DFT results

We ran PET-OMat-S+D3(BJ) (machine-learned potential) on Cu$_3$TaTe$_2$Se$_2$ in No. 35 and found that its energy of mixing from Cu3TaTe4 and Cu3TaSe4 in the P-43m structure is -0.470 meV/atom.